{"formula": "Cs2AgLuBr6", "sg": "Fm-3m", "xc": "r2SCAN+rVV10", "energy separation between the two highest valence bands [eV]": 0.00}
{"formula": "GaAlSb2", "sg": "P-4m2, #115", "xc": "r2SCAN+rVV10", "energy separation between the two highest valence bands [eV]": 0.00}